Simulation summary

According to r2SCAN+rVV10, the reaction Hf(OtBu)4 → C16H35HfO4* + H* (by C-H scission; Hf(OtBu)4 = tetrakis(tert-butoxo)hafnium) at a full inhibitor layer of (dimethylamino)trimethylsilane (bound by SiMe3(NMe2) → SiC5H14N* + ½ H2; 1.9 per nm²) on clean ruthenium (0001) surface (simulation cell cross-section 1.57 nm²) (remark: not checked against measurements; an unconfirmed saddle; the inhibitors move aside, over an unknown barrier) has a transition-state energy (relative to the separated reactants) of 0.52 eV, an activation barrier (from the adsorbed state) of 0.98 eV and a shift of the transition-state energy by the inhibitor (inhibited less uninhibited surface, each at its best site) of 2.83 eV.
At the optB88-vdW//r2SCAN+rVV10 level, the reaction Ru(cymene)(chd) → RuC16H20* + H* + H* (in which further bonds part too; Ru(cymene)(chd) = (1,3-cyclohexadiene)(p-cymene)ruthenium) on clean tungsten (110) surface (simulation cell cross-section 1.13 nm²) (remark: not checked against measurements; other bonds change too) shows a reaction energy (from the separated reactants to the adsorbed products, with the surface annealed) of -6.17 eV.
According to ωB97M-V//ωB97X-D3(BJ), gas-phase cleavage of the parent ion SiFI3⁺ into the fragment ion SiI3⁺ and atomic F (remark: not checked against measurements) has a dissociation energy at 0 K of 3.96 eV.
According to RPBE on r2SCAN geometries, an extra K atom in amorphous Ta36Si14N50 (relaxed from the largest voids, mean over sites) (remark: the same calculation in r2SCAN missed its lab check; a learned potential made the glass; the glass settled further at some sites; single hops understate the barrier to diffusion) has a barrier of the easiest single hop of 2.09 eV and a solution energy at the easiest hop's saddle (against bulk K) of 3.71 eV.
According to LAK on r2SCAN geometries, the 42 In atoms in amorphous In-Ga-Zn oxide (In:Ga:Zn = 3:1:1) (defect-free, quenched sample 3) (remark: such values missed their lab check, which had only other elements; a learned potential made the glass) has a mean size of the quadrupole coupling C_Q of ¹¹⁵In (over all) of 193 MHz, a mean size of the quadrupole coupling C_Q of ¹¹⁵In (over the 18 bonded to 5 O) of 211 MHz and a mean size of the quadrupole coupling C_Q of ¹¹⁵In (over the 23 bonded to 6 O) of 179 MHz.
According to PBEsol + Landauer transport, the Cl-on-Si substitutional defect at a C11b MoSi2 (112)/[1-10] symmetric tilt boundary (solute coverage of 4.89 nm⁻²) (remark: the same calculation in r2SCAN missed its lab check on pure metals' clean boundaries; may not be converged; sensitive to the cell, as the crystal has few channels) has a specific resistance added to the clean boundary's of 4.6 fΩ m², a specific resistance of 18.3 fΩ m², a mean electron reflection probability of 72.6 % and a Landauer conductance per area of 0.03961 ×10¹⁵ S/m².
At the r2SCAN ΔSCF level, an In atom (neighbours O at 2.08, 2.13, 2.15, 2.16 and 2.27 Å; nearest metal In at 3.21 Å) in amorphous mixed oxide of indium, gallium and zinc in the atomic proportions 1:2:1 (quenched sample no. 1, free of defects) (remark: not checked against measurements; a learned potential made the glass) shows a core-level In 3d binding-energy shift (relative to its element's mean in the defect-free film) of 0.09 eV.
According to PBEsol, substitutional Ta (Ta_Cu) in fcc Cu (remark: this method missed its lab check) has a relaxation volume of 7.7 Å³, a slope of the formation energy with tensile biaxial strain in the (111) plane of -103 meV/% and a slope of the formation energy with tensile strain under uniaxial stress along [100] of -14 meV/%.
According to RPBE, a single Mo adatom on Co(0001) with both in-plane lattice constants reduced by 1.5% has a distance to the nearest Co atom (at the easiest hop's saddle) of 2.19 Å, a height above the clean surface's outermost atom (at the easiest hop's saddle) of 1.70 Å, a Bader charge (at the easiest hop's saddle) of 0.36 e and a magnitude of its Hirshfeld spin moment (at the easiest hop's saddle) of 1.09 μB.
According to r2SCAN, an O atom (bonded to 1 In, 1 Ga and 1 Zn; 3.30 Å from the defect) at interstitial H (charge -1; as H on metal; nearest metals Zn at 1.7 Å, Zn at 1.7 Å, Zn at 2.6 Å, Zn at 2.8 Å and Zn at 3.3 Å) in amorphous-phase InGaZnO4 (remark: such values missed their lab check; a learned potential made the glass; usually not the lowest form at this charge; includes a lasting rearrangement of the glass) has a quadrupole coupling C_Q of ¹⁷O of 5.02 MHz and a field-gradient asymmetry η of 0.43.
At the LAK on r2SCAN geometries level, an O atom (of a hydroxyl; neighbours In at 2.11 Å (which has 5 O), In at 2.12 Å (6 O); H at 0.989 Å; 0.99 Å from the defect) at interstitial H (charge -1; as a hydroxyl; nearest metals Ga at 2.6 Å, In at 2.6 Å, In at 2.6 Å, In at 2.7 Å and In at 3.2 Å) in a-In-Ga-O (cation ratio In:Ga = 1:1) (remark: such values missed their lab check; a learned potential made the glass; it may ionize in a larger cell; metals trap two of the electrons, and in HSE06 such forms are almost never as stable as charge +1; the sign means little, as η is near 1) shows a quadrupole coupling C_Q of ¹⁷O of -4.42 MHz and a field-gradient asymmetry η of 0.86.
At the r2SCAN+rVV10//rev-vdW-DF2 level, the reaction Al(Me-amd)(CH3)2* → Al(CH3)2* + Me-amd* on Al-terminated RuAl(100) (Me-amd: N,N'-dimethylacetamidinate) (remark: the same calculation in rev-vdW-DF2 missed its lab check) shows an activation barrier from the adsorbed reactant of 0.75 eV and an energy of the transition state relative to the gas-phase reactant of -1.15 eV.
At the CCSD(T)//ωB97X-D3(BJ) level, the gas-phase dissociative electron attachment e⁻ + MoCp(OH) → Mo(OH) + Cp⁻ (remark: not checked against measurements; some of this molecule's thresholds have a large triples correction) shows a thermochemical threshold energy at 0 K of 2.44 eV.
At the r2SCAN+rVV10 level, tetragonal (P42/nmc) HfO2 with Ce on 6.25% of the cation sites (clamped to the polar phase's (001) plane at 0% biaxial strain, in its own lowest orientation, one quasi-random Hf30Ce2O64 cell) shows a volume per cation site of 33.59 Å³ and a mean in-plane stress (positive if tensile) of 0.8 GPa.
At the r2SCAN level, a vacancy of O in bixbyite In2O3 in Ia-3 (net spin 0 μB at charge +2 and 1 μB at charge +1) (remark: one charge would lose its carrier to a band; from an extrapolated curve; such barriers missed their lab check, and real ones can be far lower) shows a classical capture barrier from the configuration-coordinate curves (electron capture at charge +2) of 0.09 eV and a Marcus capture barrier (electron capture at charge +2) of 0.10 eV.
According to r2SCAN + T-matrix and Boltzmann transport, a Ge atom occupying an Al lattice site (Ge_Al) in zinc-blende AlP in F-43m, No. 216 (charge state +1, free-carrier scattering neglected) (remark: this method missed its lab check on dopants that give free carriers; the defect's scattering is probably a little low) has a lattice thermal conductivity at 300 K (1e17 defects/cm³) of 106 W/(m K), a lattice thermal conductivity at 300 K (1e18 defects/cm³) of 105 W/(m K), a lattice thermal conductivity at 300 K (1e19 defects/cm³) of 97.5 W/(m K), a lattice thermal conductivity at 300 K (1e20 defects/cm³) of 64.3 W/(m K) and a lattice thermal conductivity at 300 K (1e21 defects/cm³) of 25.1 W/(m K).
According to DD-r2SCAN, the vacancy-Si pair (V_N–Si_N) in β-Si3N4 in P6_3/m, No. 176 (on N bonded to 3 Si at 1.74 Å on average and N bonded to 3 Si at 1.74 Å on average, magnetization 0 μB per cell at charge 0 and 1 μB per cell at charge -1, not the lowest-energy form at charge 0) (remark: one charge is never the lowest (negative U); such values missed their lab check) has an emission width at 0 K (electron capture at charge 0) of 0.51 eV and an emission width at 0 K (hole capture at charge -1) of 0.49 eV.
According to r2SCAN+rVV10+SOC, substitutional P on the Te site in freestanding GaTe monolayer (remark: such values missed their lab check) has a transition level above valence band (+1/0) of -0.21 eV, a transition level below conduction band (+1/0) of 1.92 eV, a transition level relative to the vacuum level (+1/0) of -5.62 eV, a transition level above valence band (0/-1) of 0.63 eV, a transition level below conduction band (0/-1) of 1.08 eV and a transition level relative to the vacuum level (0/-1) of -4.78 eV.
At the ωB97M-V/SMD//B3LYP-D4 level, Si–O bond cleavage in Si(OSiH3)(OH)2-OH (a cluster model of SiO2) by H3PO4 in aqueous solution (extra explicit waters: 3, etchant: 1 M, mechanism: associative) (remark: this method missed its lab check) shows a gas-phase electronic part of the Gibbs energy barrier at 25 °C of -95.0 kJ/mol, a continuum solvation part of the Gibbs energy barrier at 25 °C of 93.6 kJ/mol, a zero-point part of the Gibbs energy barrier at 25 °C of -1.3 kJ/mol, a thermal enthalpy part of the Gibbs energy barrier at 25 °C of -2.2 kJ/mol and an entropic (-TΔS) part of the Gibbs energy barrier at 25 °C of 59.2 kJ/mol.
According to HSE06, a Ga atom occupying a Si lattice site (Ga_Si) in 4H-SiC (most stable configuration of each charge state) (remark: not checked against measurements) has a relaxation volume (charge 0) of 4.4 Å³, a slope of the formation energy with tensile biaxial strain in the (001) plane (charge 0) of -84 meV/%, a slope of the formation energy with tensile strain under uniaxial stress along [100] (charge 0, minimum over orientations) of -77 meV/% and a slope of the formation energy with tensile strain under uniaxial stress along [100] (charge 0, maximum over orientations) of -11 meV/%.
According to r2SCAN+rVV10, one triplet O2 molecule in hydrogenated amorphous silicon carbonitride (SiCN:H) with 39% H (modelled as Si36N22C28H54) (at one cell's bottleneck, centred 2.04 Å from the nearest atom of the undisturbed glass, closest contact O to H 2.20 Å, at the transition state) (remark: the glass is a bond-switching model; the search can miss sites where the gas takes an electron or reacts) has a Bader charge of the molecule of -0.07 e, a share of the free molecule's spin that stays on it of 0.97, a bond length in the molecule of 1.229 Å, a largest displacement of an atom of the glass of 0.46 Å and a strain energy of the glass of 0.10 eV.
According to LAK + Boltzmann transport with a constant mean free path, YPd2Ga in Pnma, No. 62 (r2SCAN-relaxed structure, c < b < a) (remark: the same calculation in r2SCAN missed its lab check) has an ordinary weak-field Hall coefficient at 295 K (negative if electron-like) (field along a) of 1.67 ×10⁻¹⁰ m³/C, an ordinary weak-field Hall coefficient at 295 K (negative if electron-like) (field along b) of 3.01 ×10⁻¹⁰ m³/C, an ordinary weak-field Hall coefficient at 295 K (negative if electron-like) (field along c) of 4.21 ×10⁻¹⁰ m³/C and an ordinary weak-field Hall coefficient at 295 K (negative if electron-like) (averaged over directions) of 2.96 ×10⁻¹⁰ m³/C.
At the r2SCAN+rVV10//rev-vdW-DF2 level, an adlayer of atomic Br on Si/Ti-terminated C54-TiSi2(131) (axes a < b < c) (1.11 nm² cell) (remark: not checked against measurements) shows a mean formation energy per adsorbate (0.9 per nm², against Br2(g)) of -2.69 eV, a mean formation energy per adsorbate (1.8 per nm², against Br2(g)) of -2.66 eV, a mean formation energy per adsorbate (2.7 per nm², against Br2(g)) of -2.64 eV, a mean formation energy per adsorbate (4.5 per nm², against Br2(g)) of -2.43 eV, a mean formation energy per adsorbate (5.4 per nm², against Br2(g)) of -2.38 eV and a mean formation energy per adsorbate (7.2 per nm², against Br2(g)) of -2.06 eV.
According to scalar-relativistic ωB97M-V, an isolated neutral F–Au atom pair (zero of energy at infinitely separated atoms, lowest electronic state obtained) (remark: not checked against measurements) has an interaction energy (1.2 Å apart) of 24.01 eV, an interaction energy (1.3 Å apart) of 12.54 eV, an interaction energy (1.4 Å apart) of 5.598 eV, an interaction energy (1.5 Å apart) of 1.486 eV, an interaction energy (1.6 Å apart) of -0.878 eV and an interaction energy (1.8 Å apart) of -2.809 eV.